crystal	method	remark	thermochemical threshold energy at 0 K [eV]
gas-phase ion-pair formation e⁻ + MgCp(NEt2) → Mg(NEt2)⁺ (rearranged) + Cp⁻ + e⁻	r2SCAN-D4//ωB97X-D3(BJ)	not checked against measurements	8.39